DFT results

formula, space group, functional, heat of formation [eV/atom]
NiPdBe2, P4/mmm, DFT (PBEsol), -0.54
BaBeTiO4, P3, r2SCAN meta-GGA, -3.17